Calculated properties

- cubic Ta₃MnAl₂C (Fd3̄m): r²SCAN (remark: metallic, and in good metals electrons carry most of the heat) bulk/shear modulus ratio 1.29, longitudinal sound velocity vL 6.06 km s⁻¹, transverse sound velocity 3.74 km s⁻¹, mean sound velocity vm 4.13 km s⁻¹, Debye temperature 508 K, glass limit of κ_lat 1.3 W/(m·K)
- LaPd2Al4 (Pnma): r²SCAN average Bader volume of La 23.4 Å³, average Bader volume of Pd 31.0 Å³, average Bader volume of Al 11.6 Å³
- Sr2HfTcO6 (Fm-3m): r²SCAN magnitude of the Tc spin magnetic moment with spin-orbit coupling 1.62 μB
- monoclinic LaAg₃In₂ (C2/m): r²SCAN absorption cross section per particle volume (C_abs/V) for a small sphere immersed in water, 400 to 700 nm 17 μm²/μm³, absorption cross section per particle volume (C_abs/V) for a small sphere immersed in water, 700 to 1350 nm 4.3 μm²/μm³
- monoclinic Ca₃USc₂As₆ (C2/m): r2SCAN shifted to the HSE06 gap + spin-orbit coupling refractive index along c* at a wavelength of 589 nm 3.98, refractive index at 589 nm for light polarized along b 4.32, refractive index along the a axis at 589 nm 4.40
- orthorhombic Ca₃PtAu₂ (Cmmm): r²SCAN platinum 5d occupation number per atom 9.5, centre of gravity of the occupied Pt 5d states with respect to the Fermi energy -2.85 eV, gold 5d occupation number per atom 9.9, centre of gravity of the occupied Au 5d states with respect to the Fermi energy -4.82 eV
- monoclinic K₂CeSnSe₄ (P2/m): r2SCAN+rVV10 ΔEf -1.43 eV per atom
- Na5PoO6 (C2/m): r²SCAN NN Po–O separation 2.06 Å, NN Na–O separation 2.32 Å
- orthorhombic ThHf₂N₄ (Cmcm): HSE06 computed bandgap 0.44 eV
- tetragonal Cu₂PdGeSe₄ (I4̄2m): HSE06 computed bandgap 0.00 eV
- Sr2YbAsCl3 (P4/mmm): HSE06 computed direct gap Eg^dir 2.06 eV, computed Eg (with SOC) 1.68 eV, computed SOC-corrected minimum direct gap 1.68 eV
- HfZrAu2Ga2 (P-6m2): r²SCAN ΔEf -0.64 eV per atom
- Sr2Mg6IrPt (Fm-3m): r²SCAN average volume per atom 26.2 Å³/atom
- monoclinic Ag₄CdSi₂S₇ (Cc): r²SCAN EFG Vzz (Cd) 8.09 ×10²¹ V/m², EFG asymmetry parameter η at the Cd site 0.21
- cubic Co₈IrS₈ (Fm3̄m): r²SCAN R at λ = 450 nm 56 %, R at λ = 550 nm 58 %, R at λ = 633 nm 55 %, R at λ = 650 nm 54 %
- tetragonal K₄W₂OCl₁₀ (I4/mmm): r2SCAN+U+rVV10 n-type DOS effective mass 8.7 mₑ, NC (300 K) 6.4e+20 cm^-3, energy difference from the first conduction band to the next with the same spin 0.00 eV, effective mass of holes 1.4 mₑ, hole DOS effective mass 2.7 mₑ, effective density of states in the valence band at 300 K 1.1e+20 cm^-3
- NiTa2O6 (P42/mnm): r2SCAN+U shifted to the HSE06 gap direct absorption edge (α = 1 μm⁻¹) 4.66 eV, computed offset of the absorption onset above the band gap 0.24 eV, direct absorption edge (α = 10 μm⁻¹) 4.90 eV, direct-transition absorption coefficient α(589 nm) 0.00 per μm, theoretical maximum power conversion efficiency of a 0.5 μm thick solar cell from direct absorption 0.0 %
- monoclinic C₁₁H₁₆Cl₃N₃OV (P2₁): r2SCAN+rVV10 effective density of states in the valence band at 300 K 9.4e+20 cm^-3, separation of the two highest valence bands in the VBM spin channel 0.00 eV, depth of the opposite-spin valence-band top below the VBM 1.09 eV
- orthorhombic CaSF (Cmce): r²SCAN first-order pressure coefficient of the electronic gap -9.2 meV/GPa, computed change in band gap per unit volumetric strain 0.64 eV, computed volume deformation potential of the minimum direct band gap -0.61 eV, bulk modulus of elasticity 70.1 GPa
- tetragonal La₄NiAl₃O₁₂ (I4/mmm): r2SCAN+U effective mass of electrons in the (001) plane 8.8 mₑ, conduction-band effective mass along c 3.3 mₑ
- tetragonal Mg₂AgAu (P4/mmm): r²SCAN imaginary part of the interband dielectric function at 0.5 eV 52, imaginary part of the interband dielectric function at 0.75 eV 29, imaginary part of the interband dielectric function at 1 eV 27, imaginary part of the interband dielectric function at 1.25 eV 23, imaginary part of the interband dielectric function at 1.5 eV 18, imaginary part of the interband dielectric function at 2 eV 19
- Cu3Fe4V6O24 (P1): HSE06 maximum absolute local magnetic moment on Fe (atomic-sphere integration) 3.97 μB, maximum absolute local magnetic moment on Cu (atomic-sphere integration) 0.76 μB, maximum absolute local magnetic moment on O (atomic-sphere integration) 0.12 μB
- monoclinic SrAs₂ (P2₁/m): r2SCAN+rVV10 ωp 0.74 eV, rms band velocity at the Fermi level 3.50 ×10⁵ m/s, ρ0 × λ 344 ×10⁻¹⁶ Ω m², minimum plasma energy ħω_p 0.56 eV, maximum plasma frequency 0.92 eV, resistivity scaling figure of merit ρλ for the best axis 257 ×10⁻¹⁶ Ω m²
- rhombohedral Pd₂Sn₄Sb (R3̄m): r²SCAN B0 78 GPa